Relaxed structures from a DFT study of interstitial Zn at the P core of the Lomer edge dislocation in GaP (F-43m)

They can include metastable forms and reference structures, such as a clean host or a free molecule. Learned potentials proposed many of the starting structures, and made any amorphous part.

The defect in the dipole's cell (Ga280P280Zn, charge -3, net moment 1 μB), relaxed in r2SCAN:
561
Lattice="19.1433 -19.3605 -1.9294 19.1434 19.3605 1.9258 0 0 15.4207" pbc="T T T"
P 17.497 -15.784 -0.055
Ga 19.256 -17.277 -0.026
P 21.254 -15.901 -0.014
Ga 19.677 -11.761 -0.016
Ga 23.512 -11.792 -0.008
Ga 15.903 -11.705 -0.015
Ga 12.139 -11.561 -0.008
P 17.811 -10.362 -0.012
P 21.601 -10.384 -0.009
P 25.49 -10.446 -0.003
P 10.203 -10.298 -0.009
P 14.065 -10.3 -0.012
Ga 8.299 -6.445 -0.009
Ga 12.111 -6.444 -0.01
Ga 15.854 -6.338 -0.01
Ga 19.567 -6.237 -0.007
Ga 23.448 -6.184 0.002
P 10.205 -5.182 -0.008
P 6.47 -5.048 -0.009
P 13.94 -5.048 -0.009
P 17.626 -4.858 -0.006
P 21.425 -4.839 0
P 25.319 -4.763 0.019
P 33.399 -4.749 -0.01
Ga 9.002 -1.204 -0.007
Ga 11.418 -1.204 -0.007
Ga 5.36 -0.795 -0.007
Ga 15.062 -0.796 -0.005
Ga 1.528 -0.707 -0.013
Ga 18.902 -0.716 -0.004
Ga 22.775 -0.674 0.005
Ga 35.95 -0.651 -0.02
Ga 26.71 -0.603 0.026
Zn 27.414 -6.028 0.063
Ga 31.278 -5.995 0.059
P 29.359 -4.491 0.194
Ga 34.7 2.241 1.812
P 18.975 -18.617 1.911
Ga 17.636 -14.474 1.907
Ga 21.437 -14.538 1.918
P 23.432 -13.189 1.923
P 19.585 -13.119 1.915
P 15.831 -13.03 1.911
Ga 10.203 -9.006 1.917
Ga 14.055 -9.006 1.915
Ga 17.81 -9.023 1.916
Ga 21.597 -8.996 1.919
Ga 25.494 -9.017 1.931
Ga 29.305 -8.985 1.947
P 8.274 -7.736 1.919
P 12.131 -7.736 1.917
P 15.928 -7.655 1.917
P 19.665 -7.611 1.919
P 23.51 -7.619 1.919
P 27.373 -7.576 1.915
Ga 10.21 -3.902 1.92
Ga 6.598 -3.741 1.919
Ga 13.824 -3.74 1.919
Ga 17.419 -3.499 1.921
Ga 21.204 -3.464 1.923
Ga 25.083 -3.385 1.917
Ga 33.655 -3.319 1.887
P 8.462 -2.444 1.92
P 11.959 -2.445 1.92
P 4.966 -2.133 1.922
P 15.46 -2.134 1.923
P 19.214 -2.065 1.926
P 23.021 -2.026 1.94
P 35.735 -2.013 1.913
P 31.957 -1.758 1.875
Ga 7.896 1.842 1.922
Ga 12.53 1.841 1.923
Ga 3.95 2.028 1.916
Ga 16.482 2.023 1.921
Ga 20.327 2.07 1.919
Ga 24.107 2.12 1.925
Ga 27.656 2.492 1.95
P 10.212 3.005 1.925
P 6.037 3.345 1.923
P 14.391 3.344 1.925
P 18.321 3.456 1.922
P 22.136 3.499 1.921
P 25.729 3.741 1.91
P 32.928 3.693 1.915
P 29.363 3.998 1.95
Ga 8.276 7.452 1.93
Ga 12.125 7.456 1.93
Ga 16.037 7.58 1.925
Ga 19.883 7.588 1.919
Ga 23.643 7.662 1.919
Ga 27.412 7.799 1.921
P 10.201 8.921 1.936
P 14.05 8.937 1.93
P 17.955 8.976 1.917
P 21.736 9.005 1.917
P 25.485 9.061 1.918
Ga 23.699 13.023 1.915
Ga 19.985 13.126 1.912
Ga 16.123 13.166 1.91
P 18.13 14.531 1.913
P 21.928 14.504 1.916
P 26.929 -1.918 1.966
Ga 30.997 2.401 1.994
Ga 29.227 -3.05 2.271
Ga 32.61 -0.309 3.642
Ga 19.249 -17.279 3.849
P 21.248 -15.901 3.849
P 17.468 -15.811 3.848
Ga 19.674 -11.763 3.847
Ga 15.901 -11.705 3.839
Ga 12.139 -11.56 3.835
P 17.808 -10.362 3.844
P 21.597 -10.384 3.85
P 10.203 -10.297 3.843
P 14.064 -10.298 3.842
Ga 8.297 -6.445 3.847
Ga 12.107 -6.445 3.845
Ga 15.847 -6.34 3.846
Ga 19.552 -6.244 3.847
Ga 23.403 -6.224 3.846
P 10.202 -5.182 3.848
P 6.469 -5.048 3.848
P 13.935 -5.048 3.848
P 17.615 -4.858 3.85
P 33.37 -4.755 3.807
Ga 9.008 -1.209 3.849
Ga 11.418 -1.21 3.85
Ga 5.396 -0.795 3.849
Ga 1.611 -0.708 3.842
Ga 36.129 -0.663 3.828
P 3.621 0.682 3.848
P 34.528 0.984 3.766
Ga 25.644 5.047 3.847
Ga 33.043 5.029 3.831
Ga 29.347 5.285 3.843
P 19.987 6.224 3.849
P 23.711 6.34 3.847
P 27.419 6.515 3.845
P 31.277 6.513 3.839
Ga 21.735 10.344 3.845
Ga 17.952 10.366 3.844
Ga 25.493 10.355 3.845
P 23.62 11.707 3.844
P 16.034 11.755 3.838
P 19.879 11.757 3.842
Ga 18.388 15.904 3.838
Ga 22.154 15.862 3.843
P 20.371 17.304 3.843
Ga 23.503 -11.799 3.857
P 25.48 -10.456 3.863
Ga 27.289 -6.219 3.856
Ga 31.247 -6.09 3.88
P 21.404 -4.841 3.853
P 25.263 -4.788 3.859
Ga 15.039 -0.795 3.85
Ga 18.85 -0.715 3.85
Ga 22.659 -0.669 3.855
Ga 26.507 -0.569 3.87
P 7.474 0.523 3.852
P 12.955 0.521 3.852
P 16.825 0.676 3.852
P 20.646 0.73 3.854
P 24.452 0.79 3.862
P 30.625 0.985 3.86
P 27.998 1.209 3.854
Ga 10.207 4.479 3.856
Ga 6.18 4.733 3.854
Ga 14.236 4.733 3.853
Ga 18.124 4.821 3.852
Ga 21.94 4.852 3.851
P 8.259 5.995 3.858
P 12.156 5.998 3.856
P 16.123 6.178 3.852
Ga 14.042 10.382 3.857
P 12.117 11.839 3.869
P 29.184 -4.805 3.968
Ga 30.007 -1.643 4.38
P 32.162 -1.616 5.539
Ga 33.67 -3.361 5.708
Ga 31.009 2.418 5.681
Ga 27.653 2.506 5.739
P 29.364 4.006 5.741
P 18.852 -18.633 5.767
Ga 17.632 -14.479 5.777
Ga 21.428 -14.542 5.781
P 23.424 -13.195 5.786
P 19.579 -13.12 5.778
P 15.829 -13.029 5.765
Ga 10.202 -9.006 5.77
Ga 14.053 -9.005 5.77
Ga 17.806 -9.023 5.773
Ga 21.587 -9.001 5.781
Ga 25.459 -9.041 5.805
Ga 29.323 -9.012 5.794
P 8.273 -7.736 5.775
P 12.129 -7.735 5.773
P 15.925 -7.654 5.775
P 19.661 -7.61 5.779
P 23.501 -7.621 5.787
P 27.36 -7.592 5.823
Ga 10.204 -3.903 5.777
Ga 6.595 -3.741 5.777
Ga 13.814 -3.742 5.778
Ga 17.396 -3.503 5.779
Ga 21.148 -3.475 5.783
Ga 24.95 -3.413 5.79
Ga 28.88 -3.232 5.838
P 8.458 -2.444 5.778
P 11.952 -2.446 5.78
P 4.963 -2.133 5.775
P 15.446 -2.134 5.778
P 19.182 -2.065 5.78
P 22.943 -2.034 5.783
P 26.739 -1.959 5.8
P 35.732 -2.02 5.751
Ga 7.893 1.842 5.783
Ga 12.529 1.84 5.782
Ga 3.944 2.027 5.782
Ga 16.482 2.022 5.782
Ga 20.326 2.071 5.786
Ga 24.105 2.125 5.787
Ga 34.658 2.197 5.777
P 10.21 3.004 5.785
P 6.032 3.345 5.783
P 14.39 3.344 5.782
P 18.321 3.456 5.783
P 22.133 3.501 5.785
P 25.725 3.748 5.79
P 32.932 3.705 5.753
Ga 8.269 7.442 5.791
Ga 12.13 7.445 5.79
Ga 16.039 7.577 5.78
Ga 19.882 7.589 5.777
Ga 23.642 7.663 5.775
Ga 27.41 7.801 5.768
P 10.202 8.901 5.793
P 14.051 8.931 5.782
P 17.954 8.977 5.775
P 21.735 9.006 5.774
P 25.484 9.062 5.773
Ga 23.698 13.022 5.773
Ga 19.982 13.125 5.77
Ga 16.105 13.164 5.76
P 18.128 14.531 5.766
P 21.928 14.504 5.772
Ga 32.055 -0.536 7.615
Ga 19.205 -17.294 7.699
P 21.216 -15.914 7.704
P 17.412 -15.845 7.693
Ga 19.672 -11.76 7.703
Ga 23.497 -11.804 7.718
Ga 15.897 -11.702 7.692
Ga 12.134 -11.56 7.688
P 25.478 -10.462 7.733
P 17.806 -10.361 7.701
P 21.596 -10.383 7.711
P 10.202 -10.295 7.698
P 14.06 -10.299 7.696
Ga 8.296 -6.446 7.704
Ga 12.107 -6.446 7.703
Ga 15.848 -6.341 7.706
Ga 19.557 -6.245 7.711
Ga 23.407 -6.23 7.725
Ga 27.323 -6.147 7.743
Ga 31.28 -6.077 7.688
P 10.201 -5.183 7.705
P 6.466 -5.049 7.705
P 13.936 -5.049 7.706
P 17.62 -4.86 7.707
P 21.415 -4.844 7.712
P 25.277 -4.791 7.722
P 29.249 -4.669 7.736
P 33.356 -4.739 7.657
Ga 8.998 -1.204 7.706
Ga 11.414 -1.204 7.707
Ga 5.355 -0.795 7.706
Ga 15.056 -0.795 7.709
Ga 1.521 -0.709 7.7
Ga 18.891 -0.716 7.711
Ga 22.754 -0.676 7.714
Ga 35.941 -0.661 7.684
Ga 26.66 -0.604 7.713
P 7.449 0.518 7.707
P 12.964 0.518 7.709
P 3.565 0.674 7.704
P 16.849 0.672 7.709
P 20.704 0.721 7.712
P 24.571 0.791 7.718
P 34.158 0.838 7.681
P 28.21 1.218 7.673
P 30.467 1.235 7.677
Ga 10.207 4.474 7.716
Ga 6.174 4.728 7.714
Ga 14.239 4.729 7.713
Ga 18.125 4.821 7.711
Ga 21.942 4.852 7.712
Ga 33.037 5.037 7.673
Ga 25.639 5.061 7.707
Ga 29.354 5.276 7.656
P 8.255 5.988 7.718
P 12.158 5.991 7.716
P 16.125 6.177 7.71
P 19.988 6.225 7.708
P 23.707 6.348 7.709
P 27.426 6.512 7.69
P 31.273 6.517 7.686
Ga 21.735 10.344 7.703
Ga 14.056 10.361 7.716
Ga 17.95 10.369 7.701
Ga 25.493 10.355 7.701
P 23.619 11.707 7.702
P 12.128 11.809 7.722
P 16.028 11.758 7.695
P 19.877 11.757 7.701
Ga 18.389 15.903 7.693
Ga 22.151 15.86 7.701
P 20.369 17.303 7.692
P 31.574 -1.917 9.54
P 18.82 -18.642 9.622
Ga 17.621 -14.486 9.61
Ga 21.42 -14.546 9.631
P 23.419 -13.199 9.642
P 19.571 -13.125 9.624
P 15.83 -13.023 9.621
Ga 10.202 -9.009 9.63
Ga 14.051 -9.009 9.628
Ga 17.806 -9.024 9.632
Ga 21.594 -8.998 9.64
Ga 29.337 -9.001 9.648
P 8.275 -7.737 9.632
P 12.129 -7.737 9.631
P 15.925 -7.657 9.632
P 19.665 -7.612 9.638
Ga 10.204 -3.9 9.632
Ga 6.58 -3.736 9.632
Ga 13.827 -3.736 9.633
Ga 17.441 -3.498 9.634
Ga 21.254 -3.464 9.638
Ga 25.187 -3.394 9.65
Ga 33.485 -3.363 9.598
P 8.451 -2.444 9.633
P 11.957 -2.445 9.633
P 4.934 -2.137 9.631
P 15.474 -2.137 9.634
P 19.249 -2.07 9.636
P 23.101 -2.038 9.64
P 35.586 -2.026 9.609
P 27.101 -1.938 9.645
Ga 7.877 1.837 9.637
Ga 12.535 1.838 9.638
Ga 3.917 2.019 9.635
Ga 16.496 2.018 9.638
Ga 20.348 2.064 9.64
Ga 24.134 2.11 9.645
Ga 34.586 2.137 9.611
Ga 27.699 2.509 9.601
Ga 30.996 2.518 9.602
P 10.208 2.999 9.641
P 6.014 3.338 9.639
P 14.4 3.34 9.639
P 18.336 3.451 9.638
P 22.157 3.493 9.639
P 25.755 3.729 9.627
P 32.941 3.733 9.612
P 29.344 4.069 9.611
Ga 8.27 7.435 9.649
Ga 12.133 7.442 9.645
Ga 16.043 7.573 9.64
Ga 19.883 7.59 9.634
Ga 23.643 7.665 9.636
Ga 27.416 7.797 9.618
P 14.055 8.926 9.644
P 17.954 8.978 9.631
P 21.735 9.008 9.633
P 25.488 9.059 9.627
Ga 23.695 13.022 9.632
Ga 19.975 13.127 9.629
Ga 16.1 13.17 9.617
P 18.115 14.531 9.62
P 21.921 14.503 9.629
Ga 25.476 -9.025 9.661
P 23.51 -7.62 9.653
P 27.386 -7.564 9.67
Ga 29.315 -3.244 9.652
P 10.2 8.902 9.652
Ga 19.21 -17.291 11.545
P 17.424 -15.835 11.525
Ga 19.679 -11.756 11.547
P 33.357 -4.752 11.541
Ga 35.894 -0.668 11.542
Ga 31.945 -0.596 11.499
P 34.086 0.801 11.521
P 30.473 1.262 11.549
Ga 33.035 5.052 11.542
Ga 29.345 5.305 11.549
P 31.272 6.528 11.547
P 16.026 11.765 11.55
Ga 18.29 15.909 11.546
P 20.3 17.296 11.55
P 21.221 -15.914 11.554
Ga 23.509 -11.795 11.567
Ga 15.896 -11.706 11.554
Ga 12.134 -11.566 11.56
P 17.807 -10.364 11.557
P 21.603 -10.381 11.563
P 25.491 -10.448 11.586
P 10.203 -10.298 11.559
P 14.059 -10.302 11.556
Ga 8.296 -6.444 11.558
Ga 12.111 -6.443 11.557
Ga 15.858 -6.337 11.558
Ga 19.578 -6.235 11.563
Ga 23.445 -6.207 11.579
Ga 27.376 -6.135 11.616
Ga 31.307 -6.09 11.586
P 10.204 -5.182 11.559
P 6.465 -5.047 11.558
P 13.943 -5.048 11.559
P 17.636 -4.858 11.561
P 21.445 -4.836 11.568
P 25.337 -4.77 11.587
P 29.342 -4.624 11.626
Ga 8.996 -1.203 11.56
Ga 11.415 -1.202 11.56
Ga 5.342 -0.797 11.559
Ga 15.069 -0.797 11.562
Ga 1.494 -0.714 11.554
Ga 18.916 -0.719 11.564
Ga 22.797 -0.677 11.569
Ga 26.76 -0.607 11.588
P 7.441 0.514 11.562
P 12.971 0.515 11.563
P 3.547 0.668 11.559
P 16.865 0.668 11.563
P 20.732 0.716 11.563
P 24.623 0.777 11.569
P 28.228 1.256 11.551
Ga 10.207 4.473 11.569
Ga 6.171 4.727 11.566
Ga 14.242 4.729 11.566
Ga 18.132 4.818 11.565
Ga 21.949 4.848 11.563
Ga 25.659 5.043 11.558
P 8.255 5.987 11.574
P 12.159 5.991 11.571
P 16.129 6.175 11.568
P 19.994 6.222 11.56
P 23.721 6.334 11.558
P 27.418 6.526 11.554
Ga 21.732 10.348 11.559
Ga 25.497 10.349 11.558
Ga 14.05 10.375 11.565
Ga 17.947 10.372 11.555
P 23.622 11.703 11.558
P 12.125 11.845 11.567
P 19.874 11.76 11.558
Ga 22.107 15.866 11.555
Ga 17.646 -14.462 13.44
Ga 34.602 2.152 13.429
P 18.862 -18.629 13.475
Ga 21.434 -14.541 13.477
P 23.43 -13.195 13.488
P 19.59 -13.112 13.467
P 15.828 -13.032 13.48
Ga 10.204 -9.006 13.485
Ga 14.057 -9.006 13.482
Ga 17.815 -9.021 13.482
Ga 21.609 -8.989 13.49
Ga 25.524 -8.98 13.503
Ga 29.322 -8.969 13.5
P 8.275 -7.736 13.485
P 12.133 -7.736 13.484
P 15.932 -7.655 13.483
P 19.674 -7.609 13.488
P 23.527 -7.608 13.502
Ga 10.206 -3.899 13.486
Ga 6.583 -3.736 13.485
Ga 13.829 -3.736 13.486
Ga 17.443 -3.496 13.488
Ga 21.259 -3.459 13.498
Ga 25.19 -3.385 13.535
Ga 33.503 -3.361 13.478
P 8.453 -2.444 13.486
P 11.959 -2.445 13.486
P 4.937 -2.136 13.487
P 15.476 -2.137 13.489
P 19.251 -2.069 13.491
P 23.102 -2.028 13.496
P 35.597 -2.021 13.477
P 27.119 -1.938 13.519
P 31.608 -1.9 13.453
Ga 7.881 1.837 13.489
Ga 12.537 1.837 13.49
Ga 3.922 2.02 13.484
Ga 16.498 2.018 13.489
Ga 20.354 2.061 13.491
Ga 24.141 2.107 13.495
Ga 27.706 2.514 13.501
Ga 31.004 2.521 13.5
P 10.21 2.999 13.493
P 6.018 3.338 13.491
P 14.401 3.34 13.492
P 18.34 3.449 13.49
P 22.162 3.491 13.488
P 25.759 3.729 13.488
P 32.947 3.737 13.469
P 29.352 4.072 13.487
Ga 8.277 7.448 13.499
Ga 12.133 7.451 13.495
Ga 16.036 7.583 13.492
Ga 19.883 7.589 13.484
Ga 23.644 7.662 13.482
Ga 27.418 7.792 13.494
P 10.21 8.915 13.507
P 14.048 8.945 13.5
P 17.954 8.978 13.482
P 21.737 9.004 13.482
P 25.49 9.055 13.487
Ga 23.692 13.026 13.483
Ga 19.97 13.134 13.482
Ga 16.106 13.168 13.478
P 18.105 14.536 13.478
P 21.915 14.506 13.482
P 27.421 -7.516 13.553
Ga 29.375 -3.219 13.61
P 34.188 0.868 15.349
Ga 32.114 -0.541 15.355
P 7.453 0.518 15.417
P 12.968 0.517 15.418
P 3.571 0.675 15.413
P 16.855 0.671 15.417
P 20.715 0.72 15.419
P 24.593 0.79 15.423
P 28.232 1.229 15.424
P 30.489 1.227 15.413
Ga 10.209 4.478 15.418
Ga 6.181 4.732 15.416
Ga 14.238 4.733 15.418
Ga 18.125 4.822 15.414
Ga 21.943 4.85 15.413
Ga 33.033 5.031 15.418
Ga 25.641 5.055 15.412
Ga 29.355 5.267 15.45
P 8.261 5.994 15.423
P 12.158 5.998 15.422
P 16.124 6.179 15.417
P 19.989 6.223 15.411
P 23.709 6.343 15.409
P 27.428 6.506 15.423
P 31.272 6.513 15.415
Ga 21.735 10.343 15.409
Ga 14.042 10.391 15.433
Ga 17.951 10.368 15.409
Ga 25.494 10.354 15.411
P 23.62 11.706 15.409
P 16.034 11.76 15.406
P 19.878 11.757 15.406
Ga 18.297 15.912 15.408
Ga 22.112 15.867 15.41
P 20.306 17.297 15.409
P 12.123 11.867 15.467
